First-principles data

## HfZrSeS$_3$O$_2$, sheet, +1% biaxial strain in its plane
GLLB-SC results
reciprocal of the direction-averaged inverse hole effective mass: 0.506 m₀

## Sb$_2$S$_3$ (R$\bar{3}$m), -1% biaxial strain in the (0001) plane
LDA results
remark: doubtful: the gap is so narrow that the bands may be inverted
reciprocal of the direction-averaged inverse hole effective mass: 0.236 m₀

## W$_3$MoS$_4$Se$_4$ (Pm), +1.5% uniaxial strain along [010], other dimensions held
r²SCAN+rVV10 results
reciprocal of the direction-averaged inverse hole effective mass: 0.711 m₀

## Zn$_2$SnGeO$_6$ (R3), +2% uniaxial strain along [0001]
LDA results
remark: doubtful
reciprocal of the direction-averaged inverse hole effective mass: 2.215 m₀

## KMgSb (P4/nmm)
rSCAN results
remark: doubtful
reciprocal of the direction-averaged inverse hole effective mass: 0.559 m₀

## In$_4$GaP$_4$As (Imm2)
SCAN results
reciprocal of the direction-averaged inverse hole effective mass: 0.148 m₀

## SrAl2TiO6 (R32)
PBE results
reciprocal of the direction-averaged inverse hole effective mass: 1.376 m₀

## CaSO$_4$ (F$\bar{4}$3m), +2% uniaxial strain along [111], other dimensions held
PBE results
remark: doubtful
reciprocal of the direction-averaged inverse hole effective mass: 4.048 m₀

## MgLaYO$_4$ (I4mm)
r2SCAN results
remark: doubtful
reciprocal of the direction-averaged inverse hole effective mass: 1.632 m₀

## MgCdZn$_2$O$_4$ (Pm)
PBEsol results
reciprocal of the direction-averaged inverse hole effective mass: 0.529 m₀

## rock-salt ZnO (Fm$\bar{3}$m), +0.8% biaxial strain in the (001) plane
RPBE results
reciprocal of the direction-averaged inverse hole effective mass: 0.795 m₀
lab value: unstrained ZnO (wurtzite, P63mc): hole mass 0.59 m_e (single value)

## Al$_2$TeSe (R3m)
LDA results
reciprocal of the direction-averaged inverse hole effective mass: 0.317 m₀
G$_{VRH}$: 17.77 GPa
Hill Young's modulus E$_H$: 44.21 GPa
stiffness matrix element C11: 87.67 GPa
stiffness matrix element C12: 22.45 GPa

## Sr$_2$WTeO$_8$ (I$\bar{4}$)
r2SCAN results
remark: doubtful
reciprocal of the direction-averaged inverse hole effective mass: 3.471 m₀

## tetragonal perovskite NaTaO$_3$
PBEsol results
remark: doubtful
reciprocal of the direction-averaged inverse hole effective mass: 1.646 m₀

## GaAl6As7 (R3m), +3.38% shear strain between [0001] and [1-100]
PBE+D3(BJ) results
reciprocal of the direction-averaged inverse hole effective mass: 0.207 m₀

## Sn$_2$OH$_2$ (C2/m)
PBE+D2 results
reciprocal of the direction-averaged inverse hole effective mass: 0.297 m₀

## Mg6N2PSb (P4/mmm)
PBE+D3(BJ) results
reciprocal of the direction-averaged inverse hole effective mass: 0.232 m₀

## SiO$_2$ (P1)
PBEsol results
remark: doubtful
reciprocal of the direction-averaged inverse hole effective mass: 4.667 m₀

## Ba$_4$PbSn$_5$O$_{15}$ (P4/mmm)
PBE results
remark: doubtful
reciprocal of the direction-averaged inverse hole effective mass: 1.721 m₀

## rhombohedral BaTiO$_3$ (R3m), +3% uniaxial strain along [0001]
PBEsol results
remark: doubtful
reciprocal of the direction-averaged inverse hole effective mass: 1.210 m₀

## Cs2AgBiCl6 double perovskite (Fm-3m), -3.6% biaxial strain in the (111) plane, other dimensions held
LDA results
reciprocal of the direction-averaged inverse hole effective mass: 0.294 m₀
energy difference ΔE with respect to the unstrained lattice: 21.38 meV atom⁻¹
average in-plane normal stress (+ tensile, − compressive): -3.579 GPa

## Sr2HfSnO6 (P4/mcc)
PBE results
remark: doubtful
reciprocal of the direction-averaged inverse hole effective mass: 2.386 m₀

## InAl$_4$Sb$_5$ (R3m), at 2 GPa
r²SCAN+rVV10 results
reciprocal of the direction-averaged inverse hole effective mass: 0.215 m₀

## LaBi2AlO6 (R3)
PBEsol results
remark: doubtful
reciprocal of the direction-averaged inverse hole effective mass: 2.337 m₀

## BaSrHfTiO6 (Cm)
PBE results
remark: doubtful: the cell may not be fully relaxed
reciprocal of the direction-averaged inverse hole effective mass: 1.237 m₀

## Nowotny–Juza LiCdP
PBEsol results
reciprocal of the direction-averaged inverse hole effective mass: 0.150 m₀

## Li$_2$TaNbO$_6$ (Pmm2)
PBEsol results
remark: doubtful
reciprocal of the direction-averaged inverse hole effective mass: 1.696 m₀

## Ga$_5$Al$_3$N$_8$ (Cm), -2.4% biaxial strain in the (001) plane
LDA results
reciprocal of the direction-averaged inverse hole effective mass: 0.588 m₀

## half-Heusler HfPdSn
PBE results
reciprocal of the direction-averaged inverse hole effective mass: 0.506 m₀

## PbSi3C4 (P3m1)
PBE results
reciprocal of the direction-averaged inverse hole effective mass: 0.582 m₀
G$_{VRH}$: 128.6 GPa
Hill Young's modulus E$_H$: 307.4 GPa
stiffness matrix element C11: 356.7 GPa
stiffness matrix element C12: 84.61 GPa

## Si$_2$GeN$_4$ (P2$_1$/m), -1% uniaxial strain along [100]
PBE results
reciprocal of the direction-averaged inverse hole effective mass: 1.095 m₀

## GaScAl$_2$O$_6$ (R3), +0.8% biaxial strain in the (11-20) plane
PBE results
remark: doubtful
reciprocal of the direction-averaged inverse hole effective mass: 1.691 m₀